Calculated properties

three-coordinate oxygen vacancy neighboring tin and strontium in a 3 nm HfO2 film with a 2.6 nm SiO2 underlayer was studied in r²SCAN (Freysoldt), where its E_b equals 2.80 eV, its memory window width equals 4.66 V, its common logarithm of the retention lifetime in seconds equals 4.84 and its log10 of the erase time in seconds equals -1.14.